Computed values

With r2SCAN, we obtain for NiAg2In (space group I4/mmm) (on the lattice of AuAg2In) a frequency of the lowest Γ-point optical mode (negative values denote imaginary frequencies) of 55.64 cm-1.
Calculations on Pb2Bi2STe4 (space group R3m) with rVV10 yield a frequency of the lowest Γ-point optical mode (negative values denote imaginary frequencies) of 17.77 cm-1.
Calculations on RbAgInF6 (space group C2) with r2SCAN yield a frequency of the lowest Γ-point optical mode (negative values denote imaginary frequencies) of 56.19 cm-1.
Calculations on Li3NbSeTe3 (space group R3m) with PET-OMat-S (machine-learned potential) yield a frequency of the lowest Γ-point optical mode (negative values denote imaginary frequencies) of -94.07 cm-1.
With MACE-MPA-0 (machine-learned potential), we obtain for ScZrZn6 (space group P-6m2) a frequency of the lowest Γ-point optical mode (negative values denote imaginary frequencies) of 58.19 cm-1.
Calculations on SrAg2GaSn (space group Imm2) with PBEsol yield a frequency of the lowest Γ-point optical mode (negative values denote imaginary frequencies) of 58.35 cm-1, an electron-phonon coupling strength λ of 0.525 and an average distance an electron travels between collisions at 300 K of 5.856 nm.
Calculations on GeIBr (space group Pmn21) with r2SCAN+rVV10 yield a frequency of the lowest Γ-point optical mode (negative values denote imaginary frequencies) of 38.18 cm-1.
Calculations on KNa2TlBrCl3 (space group Pm) (ε_biax = +3% in the (001) plane) with HSE06 yield a frequency of the lowest Γ-point optical mode (negative values denote imaginary frequencies) of 43.42 cm-1.
With HSE06, we obtain for CdFe2SiP (space group I4mm) a frequency of the lowest Γ-point optical mode (negative values denote imaginary frequencies) of 117.7 cm-1.
With PET-OMat-S+D3(BJ) (machine-learned potential), we obtain for calcium silicon nitride (CaSiN2) (space group I-42d) a frequency of the lowest Γ-point optical mode (negative values denote imaginary frequencies) of 161.2 cm-1.
With r2SCAN+D3(BJ)-ATM, we obtain for brookite titanium dioxide (uniaxial strain ∥ [001]: +1.6%, transverse dimensions constant) a frequency of the lowest Γ-point optical mode (negative values denote imaginary frequencies) of 115.4 cm-1, an average ε∞ of 6.332 and a n_avg (long-wavelength limit, mean over directions) of 2.516. As measured, unstrained TiO2 (brookite, Pbca) has a refractive index of 2.6 (at 589 nm, single value). As measured, unstrained TiO2 (rutile, P42/mnm) has an electronic permittivity of 7.37 (weighted mean over directions).
With r2SCAN, we obtain for CdHg2Se3 (space group P3m1) a frequency of the lowest Γ-point optical mode (negative values denote imaginary frequencies) of 19.46 cm-1.